Simulation summary

Cd2SeS [Cmmm] / Stillinger-Weber (force field) / bulk modulus 57 GPa
PbSn3Te4 [Cmmm] / WC / bulk modulus 50 GPa
Pd6MgIn [Cmmm] / PET-OMAD-S (machine-learned potential) / bulk modulus 153 GPa
AuCu2Zn [I-4m2] / DFT-PBEsol / bulk modulus 156 GPa
ordered Mg0.25Cd0.75Se0.25Te0.75 [Pm] / DFT-r2SCAN / bulk modulus 42 GPa
Mg2AgInS4 [I-42m] / DFT-PBEsol / bulk modulus 60 GPa
Al5PSb2As2 [Cm] / DFT-PBEsol / bulk modulus 66 GPa
Cs3K2AuAs2 [R-3m] / PET-MAD-S 1.6 (machine-learned potential) / bulk modulus 19 GPa
Au8Sn2SiGeSb4 [C2/m] / DFT-r2SCAN / bulk modulus 92 GPa
Cs2RbAg3As2 [R-3m] / PET-MAD-S 1.6+D3(BJ) (machine-learned potential) / bulk modulus 22 GPa
Cs2AgCoI6 [P-3m1] / SevenNet-l3i5+D3(BJ) (machine-learned potential) / bulk modulus 13 GPa
Tl4SSe [P-1] / DFT-PBEsol / bulk modulus 21 GPa
V4W5 [C2/m] / MACE-MPA-0 (machine-learned potential) / bulk modulus 291 GPa
TaMoSiC3 [Cm] / DFT-r2SCAN / bulk modulus 223 GPa
Ag7Zn2Ga2 [Imm2] / PET-OMAD-S (machine-learned potential) (remark: doubtful: it relaxed to a cell whose proportions differ from the given one's by over 8%) / bulk modulus 98 GPa
ordered NbCoSi0.5Ge0.5 [P-4m2] / MACE-MPA-0 (machine-learned potential) / bulk modulus 197 GPa
Ti3Fe2Al [P4/mmm] / EAM (force field) (remark: doubtful: it relaxed to a cell whose proportions differ from the given one's by over 8%) / bulk modulus 85 GPa
Sc3Hf2ZrRu3Ir3 [Imm2] / DFT-PBEsol / bulk modulus 197 GPa
ordered ZrZnGa0.5Al0.5 [P-6m2] / PET-MAD-S 1.6 (machine-learned potential) / bulk modulus 104 GPa
Zr2VCoCu2 [C2/m] / PET-OMat-S (machine-learned potential) / bulk modulus 130 GPa
InGaSe2 [Pmn21] / DFT-PBEsol / bulk modulus 35 GPa
Fe2BiSbO8 [Immm] / PET-OMat-S (machine-learned potential) (remark: not the ground state) / bulk modulus 162 GPa
Ti2NbCo [Cmmm] / DFT-r2SCAN / bulk modulus 161 GPa
Sr2Au2Bi [Cmmm] / PET-OMat-S (machine-learned potential) / bulk modulus 40 GPa